First-principles data

When neutral Li at an interstitial site in MoReS₃Te in Pm, #6 (24-atom supercell) is calculated with rVV10, the mean density of states in a window of roughly ±0.4 eV centred on EF is 0.441 states/eV per atom.